DFT results

With optB88-vdW//r²SCAN+rVV10, we obtain for the reaction RuCpEt(CO)2 → Ru(C5H5)Et(CO)* + CO* (RuCpEt(CO)2 = dicarbonyl(cyclopentadienyl)(ethyl)ruthenium) at a full inhibitor layer of acetic acid (bound by AcOH → C2H3O2* + ½ H2; 5.6 per nm²), less one molecule per cell, on bare TiN(100) surface (in-plane cell area 1.78 nm²) (remark: not checked against measurements) a transition-state energy (relative to the separated reactants) of 0.50 eV, an activation barrier (from the adsorbed state) of 1.86 eV, a shift of the transition-state energy by the inhibitor (inhibited less uninhibited surface, each at its best site) of 0.99 eV and a reaction energy (from the separated reactants to the adsorbed products) of 0.33 eV.
With r²SCAN+rVV10, we obtain for the reaction Mo(cht)(CO)3 → C10H7MoO3* + H* (by C-H scission; Mo(cht)(CO)3 = tricarbonyl(cycloheptatriene)molybdenum) at a full inhibitor layer of 3-hexyne (bound by hexyne → C6H9* + ½ H2; 3.4 per nm²) on W(110) (clean surface) (in-plane cell area 1.48 nm²) (remark: not checked against measurements; the top may be a constrained point on the way into the layer) a transition-state energy (relative to the separated reactants) of 2.49 eV.